{"formula": "α′-Ag3In", "sg": "Pm-3m", "case": "(311) surface plane, 6.2 Å thick film", "xc": "PET-OMat-S (machine-learned potential)", "surface energy [J/m²]": 0.74}
{"formula": "La2Zr2O5Te2", "sg": "I4/mmm", "case": "(101) surface, 8.1 Å film", "xc": "N12", "remark": "doubtful: it includes the strain energy of another functional's geometry", "surface energy [J/m²]": 0.65}
{"formula": "Li2IrBr5Cl", "sg": "P1", "xc": "r2SCAN+D3(BJ)", "calculated band gap [eV]": 0.00}
{"formula": "SnTeS4", "sg": "C2/m", "case": "2D sheet, layer number N = 1", "xc": "rVV10", "ionization potential [eV]": 6.23}
{"formula": "Sc2CuGe2", "sg": "C2/m", "case": "(010) surface plane, 8.1 Å thick film", "xc": "DFT (r2SCAN)", "surface energy [J/m²]": 1.69}
{"formula": "PtCuZn3", "sg": "C2/c", "case": "gold replacing copper (Au_Cu), sublattice concentration 1/6", "xc": "DFT (r2SCAN)", "density of states within about 0.4 eV of the Fermi level [states/eV per atom]": 0.272}
{"formula": "kesterite Cu2ZnGeTe4", "case": "indium replacing germanium (In_Ge), sublattice concentration 1/5", "xc": "hybrid DFT (HSE06)", "remark": "doubtful", "calculated widest gap near the Fermi level [eV]": 0.566, "calculated gap between filled and empty levels [eV]": 0.000}
{"formula": "Pd3Ag", "sg": "P6_3/mmc", "case": "(0001) surface plane, 6.9 Å thick film", "xc": "DFT (r2SCAN)", "surface energy [J/m²]": 1.32}
{"formula": "Na2SrSnCl6", "sg": "R3", "case": "neutral chlorine vacancy defect (Vac_Cl) (site 1 of 2), 30 atoms/cell", "xc": "DFT (r2SCAN)", "net spin moment of the cell [μB]": 1, "largest spin moment on one atom [μB]": 0.303}
{"formula": "Ca4Sb2S", "sg": "I-42d", "case": "neutral calcium vacancy defect (Vac_Ca), 28-atom supercell, elemental reference states", "xc": "r2SCAN+D3(BJ)-ATM", "formation energy [eV]": 3.44}
{"formula": "TiCoSn", "sg": "Pnma", "xc": "SevenNet-l3i5 (machine-learned potential)", "formation energy [eV per atom]": -0.46}
{"formula": "Au8Al", "sg": "C2/m", "case": "(100) surface plane, 8.8 Å thick film", "xc": "DFT (r2SCAN)", "surface energy [J/m²]": 1.07}
{"formula": "Ni8CrIn7", "sg": "I4/mmm", "case": "dopants on nearby sites", "xc": "DFT (r2SCAN)", "shortest distance between the two Cr atoms [Å]": 3.199}
{"formula": "rock-salt PbSe", "case": "nickel replacing lead (Ni_Pb), sublattice concentration 1/16", "xc": "BLYP", "remark": "doubtful: it includes the strain energy of another functional's geometry", "substitution energy [eV]": 1.74}
{"formula": "Sn2Si5", "sg": "P1", "xc": "DFT (r2SCAN)", "lattice constant a [Å]": 4.048, "lattice constant b [Å]": 9.117, "lattice constant c [Å]": 10.00}
{"formula": "BaAl2S4", "sg": "Cccm", "xc": "OFR2", "formation energy [eV per atom]": -1.63}
{"formula": "ScHCl", "sg": "R-3m", "case": "lutetium replacing scandium (Lu_Sc), sublattice concentration 1/8", "xc": "HSE12s", "density of states within about 0.4 eV of the Fermi level [states/eV per atom]": 0.182}
{"formula": "YCu3O4", "sg": "Pm-3n", "case": "fluorine replacing oxygen (F_O), sublattice concentration 1/16", "xc": "SevenNet-l3i5 (machine-learned potential)", "substitution energy [eV]": -0.74}
{"formula": "AgAl", "sg": "Pm-3m", "xc": "WC", "remark": "doubtful", "density of states within about 0.4 eV of the Fermi level [states/eV per atom]": 0.451}
{"formula": "IrNi3B2", "sg": "C2/m", "case": "(001) surface plane, 12.0 Å thick film", "xc": "DFT-PBEsol", "work function [eV]": 4.75}
{"formula": "MgCdSTe", "sg": "R3m", "case": "(11-20) surface plane, 10.8 Å thick film", "xc": "HISS+SOC", "ionization potential [eV]": 5.90}
{"formula": "Pt6CuSb", "sg": "Fm-3m", "case": "bismuth replacing antimony (Bi_Sb), sublattice concentration 1/4", "xc": "DFT-PBEsol", "density of states within about 0.4 eV of the Fermi level [states/eV per atom]": 0.746}
{"formula": "BaY2Ag3", "sg": "P4/mmm", "case": "(110) surface plane, 7.9 Å thick film", "xc": "DFT (r2SCAN)", "mean distance to the nearest neighbour [Å]": 3.071, "distance between the film's outermost nuclei [Å]": 6.208, "shortest distance between two atoms [Å]": 2.953}
{"formula": "MgPrNi4", "sg": "F-43m", "case": "neutral Mg vacancy, 24-atom cell", "xc": "DFT (r2SCAN)", "remark": "doubtful: the cells may be in different spin or electronic states, so their differences needn't come from the stated change", "density of states within about 0.4 eV of the Fermi level [states/eV per atom]": 1.095, "spin polarisation near the Fermi level [%]": 57.42}
{"formula": "BaCaS2", "sg": "P6_3/mmc", "case": "sodium replacing calcium (Na_Ca), sublattice concentration 1/8", "xc": "optB88-vdW", "remark": "doubtful: it includes the strain energy of another functional's geometry", "substitution energy [eV]": 3.72}
{"formula": "AsSeCl", "sg": "P2_1/m", "case": "2D sheet, 2 layers thick", "xc": "PBEsol+D3(BJ)", "electron affinity [eV]": 4.55}
{"formula": "Tb2Fe2CSi2", "sg": "C2/m", "xc": "DFT-PBEsol", "net magnetic moment [μB per atom]": 1.71}
{"formula": "HfTiB4", "sg": "I-4m2", "case": "(100) surface, 8.0 Å film", "xc": "DFT-PBEsol", "work function [eV]": 4.67}
{"formula": "Nb8Pd", "sg": "I4/mmm", "xc": "DFT (r2SCAN)", "calculated band gap [eV]": 0.00}
{"formula": "Sr4OCl6", "sg": "P6_3mc", "case": "barium replacing strontium (Ba_Sr) (10-fold site), sublattice concentration 1/16", "xc": "r2SCAN+rVV10", "substitution energy [eV]": -0.10}
{"formula": "Pt5Zn", "sg": "P4/mmm", "case": "palladium replacing platinum (Pd_Pt) (site 2 of 3), sublattice concentration 1/20", "xc": "DFT (r2SCAN)", "lattice constant a [Å]": 2.768, "lattice constant c [Å]": 11.67, "mean distance from the doped site to its 12 nearest neighbours [Å]": 2.752, "change in volume per atom [%]": -0.167}
{"formula": "Zr2Ta2NbFe", "sg": "C2/m", "xc": "WC", "remark": "doubtful: it includes the strain energy of another functional's geometry", "energy of mixing from Zr2Nb3Fe and Zr2Ta3Fe in the R-3m structure [meV/atom]": 0.086}